Computed values

compound; symmetry; case; functional; remark; result; measured
HfOSTi; R3m, No. 160; -; LDA; -; V/N 12.6 Å^3/atom; -
SSe₅Zn₆; P31m, No. 157; -; MS2; doubtful: it includes the strain energy of another functional's geometry; enthalpy of formation -0.67 eV/atom; -
Mg₂SSe₃Zn₂; C2, No. 5; -; PBEsol; -; static k value 8.5; -
Br₂Pb₂S; R3̄m, No. 166; -; LDA; -; frequency of the lowest Γ-point optical mode (negative values denote imaginary frequencies) 46.35 cm^-1; -
LiAgZnSiSe3Te; P1; -; optB88-vdW; -; effective mass of electrons 0.15 m_e; -
BrCl₂Rb; P6₃/mmc, No. 194; -; r2SCAN; -; "lattice parameter a 5.357 Å; c-axis length 14.56 Å; density 2.168 g/cm3; mean nearest-neighbor separation 2.641 Å"; -
AlS₃Si; P3̄1m, No. 162; -; r2SCAN+D3(BJ); -; frequency of the lowest Γ-point optical mode (negative values denote imaginary frequencies) 152.3 cm^-1; -
Mn₂ScSi₂; I4/mmm, No. 139; -; LDA; -; total magnetic moment per atom 0.63 μB/atom; -
B₂GaP₂Sb; P3m1, No. 156; -; HSE06; -; computed minimum vertical band gap 1.175 eV; -
CdNaRbSe₂; I4̄m2, No. 119; -; PBEsol; doubtful; "average electronic part of the relative permittivity 5.492; average lattice thermal conductivity at room temperature 0.717 W/(m K); phonon thermal conductivity κ_ph in the plane normal to c at room temperature 0.868 W/(m K); lattice thermal conductivity in the c direction at room temperature 0.414 W/(m K); κ_l,avg (300 K, no isotope scattering) 0.720 W/(m K); isotropically averaged refractive index n(λ → ∞) 2.344"; -
NaAgS; F-43m; -; mBEEF; -; V/N 20.8 Å^3/atom; -
Al3NPAs; Imm2; -1% uniaxial strain along [010]; vdW-DF-C09; -; "strain energy E_s 0.739 meV/atom; applied uniaxial stress (σ > 0 for tension) -1.370 GPa"; -
AuSn; P6̄m2, No. 187; -; LDA; -; computed bandgap energy 0.00 eV; AuSn (B8_1, P63/mmc): band gap = 0 eV (a metal, no gap)
CuGaMg₂Sr; I4mm, No. 107; -; MS2; -; V/N 23.0 Å^3/atom; -
Ag₂In₃Ir; P2/m, No. 10; -; r2SCAN; -; frequency of the lowest Γ-point optical mode (negative values denote imaginary frequencies) 37.66 cm^-1; -
Mg2NiAu; Fm-3m; -; LDA; -; enthalpy of formation -0.37 eV/atom; -
MgHfO₃ (magnesium hafnate); R3c, No. 161; -; PBEsol; -; max. Γ phonon freq. (computed cell) 749.2 cm^-1; -
MoB; I41/amd; -; vdW-DF3-opt1; -; mean density of states in a window of roughly ±0.2 eV centred on E_F 0.338 states/eV per atom; -
MgPbF6; R-3; -; PBEsol; -; enthalpy of formation -2.52 eV/atom; -
rock-salt chromium nitride; -; -; WC; -; computed bandgap energy 0.00 eV; -
AgO₄VZn; I4̄, No. 82; -0.8% isotropic strain within the (100) plane; SevenNet-0 (machine-learned potential); -; "strain energy E_s 0.371 meV/atom; ⟨σ_∥⟩ (tension positive) -0.459 GPa"; -
MgSe₄Zn₃; P4̄3m, No. 215; -; r2SCAN; -; "hole effective mass m_h* harmonically averaged over directions 0.340 m_e; mixing energy relative to ZnSe and MgSe in the F4̄3m structure 11.99 meV/atom"; -
HgMnS₂; P3m1, No. 156; -; LDA; -; enthalpy of formation -0.23 eV/atom; -
Fe₃GaSi₂; P6/mmm, No. 191; +1.6% isotropic strain within the (0001) plane; r2SCAN; -; total magnetic moment per atom 0.00 μB/atom; -
Si4GeC3; P-43m; +1.6% biaxial strain in the (001) plane; HSE03; -; V/N 12.9 Å^3/atom; -
BiBr₆MgRb; P312, No. 149; -; AM05; "doubtful: it relaxed to a cell whose proportions differ from the given one's by over 8%; without LO-TO splitting"; highest phonon wavenumber at q = 0 (without LO–TO splitting) 259 cm^-1; -
rock-salt barium oxide; -; -0.5% isotropic strain within the (001) plane; PET-OMat-S (machine-learned potential); -; frequency of the lowest Γ-point optical mode (negative values denote imaginary frequencies) 80.27 cm^-1; -
AlY₂Zn₃; Cm, No. 8; -; SG4; -; enthalpy of formation -0.44 eV/atom; -
WMoIrCo; Pmmm; +1.2% biaxial strain in the (001) plane; HSE06; -; "mean density of states in a window of roughly ±0.2 eV centred on E_F 0.369 states/eV per atom; Fermi velocity averaged over the Fermi surface 8.038 10⁵ m/s; strain energy E_s 6.634 meV/atom; ⟨σ_∥⟩ (tension positive) 6.726 GPa"; -
CaCl₆CsSb; P312, No. 149; -; v2-sregTM; -; effective mass of electrons 1.30 m_e; -
Cd₃SSe₂TeZn; Amm2, No. 38; -; SCAN; doubtful: it includes the strain energy of another functional's geometry; mixing energy relative to Cd₄SSe₂Te and Zn₄SSe₂Te in the Amm2 structure 45.88 meV/atom; -
CdMg₂STe₄Zn₂; Cm, No. 8; -; LDA; -; effective mass of electrons 0.11 m_e; -